Calculated properties

crystal & symmetry & system & theory & defect formation enthalpy ΔHf [eV] \\
\hline
ZrTi2N3 & P-3m1 & neutral zirconium-on-titanium antisite, 24 atoms per supercell, pure elements as reference & MACE-MPA-0 (machine-learned potential) & 0.46 \\